First-principles data

## monoclinic HfO2 [P21/c], vacancy of O next to a vacancy of O, charge -3, spin 1/2, on the O site with 4 Hf at a mean 2.20 Å and the O site with 4 Hf at a mean 2.20 Å, about Ci symmetry
HSE06 results
combined contribution of all hafnium atoms to the net spin magnetisation: 0.75 electrons
combined contribution of all oxygen atoms to the net spin magnetisation: 0.25 electrons

## HfZrO4 [Pc], substitutional Ti impurity at the Hf site, polar orthorhombic phase, Hf and Zr in alternate (001) planes, charge +2, spin 1, about C1 symmetry
PBEsol on HSE06 geometries results
remark: a lower, rearranged state exists
combined contribution of all hafnium atoms to the net spin magnetisation: -0.01 electrons
combined contribution of all oxygen atoms to the net spin magnetisation: 2.09 electrons
combined contribution of all titanium atoms to the net spin magnetisation: -0.04 electrons
combined contribution of all zirconium atoms to the net spin magnetisation: -0.03 electrons

## zircon-type HfSiO4, substitutional N impurity at the O site, charge 0, spin 1/2, about Cs symmetry
r2SCAN on HSE06 geometries results
combined contribution of all hafnium atoms to the net spin magnetisation: -0.01 electrons
combined contribution of all nitrogen atoms to the net spin magnetisation: 0.85 electrons
combined contribution of all oxygen atoms to the net spin magnetisation: 0.16 electrons
combined contribution of all silicon atoms to the net spin magnetisation: 0.01 electrons